Calculated properties

Crystal	Case	Theory	Remark	Energy relative to AbBcBbA BcCaCcB stacking [meV per unit cell]	vdW gap d_vdW (atomic plane to atomic plane) [angstrom]
parallel bilayer MoSi2N4 at the midpoint between the AbBcBbA BcCaCcB and AbBcBbA CaAbAaC stackings	under +2% biaxial strain, stacking listed bottom to top, anions in uppercase	LDA	not checked against measurements	12.08	3.090